DFT results

| crystal | space group | system | functional | remark | result |
|---|---|---|---|---|---|
| ordered GaSe0.5S0.5 | R3m, rhombohedral | isolated sheet, 3-layer-thick film | LDA | doubtful | IP 6.05 eV |
| Y3In2N5 | R-3m, rhombohedral | Pb-on-In substitution, site fraction 1/6 | LDA | doubtful: it includes the strain energy of another functional's geometry | substitutional energy 2.12 eV |
| AlCu | P-6m2, hexagonal | (11-20)-oriented surface, 8.4 Å thick layer | LDA | - | density of electronic states g(E) within roughly 0.2 eV on either side of the Fermi level 0.341 states/eV per atom |
| KLaMoO4 | P4/nmm | Ga substituting for Mo, 1 in 4 | PBEsol | - | density of electronic states g(E) within roughly 0.4 eV on either side of the Fermi level 0.324 states/eV per atom; spin polarization P close to the Fermi level 52.72 %; total spin magnetic moment of the cell 3.737 μ_B; maximum spin magnetic moment on a single atom 0.539 μ_B |
| orthorhombic strontium zirconium oxide | Pnma, orthorhombic | (100)-oriented surface, 5.8 Å thick layer | PW91 | - | electron affinity 1.03 eV |
| ZnSnCTe | R3m | (11-20) surface, 5.7 Å film | revPBE | - | density of electronic states g(E) within roughly 0.2 eV on either side of the Fermi level 0.363 states/eV per atom |
| Mg3Zn2CdO6 | P31m, trigonal | (10-10)-oriented surface, 10.0 Å thick layer | PBE+D3 | - | electron affinity 4.17 eV |
| In2AlN3 | P3m1, trigonal | neutral interstitial F, 36 atoms/cell | PBE+D3 | - | calculated width of the largest electronic gap close to E_F 0.445 eV; calculated energy separation between the highest filled and lowest empty states 0.000 eV |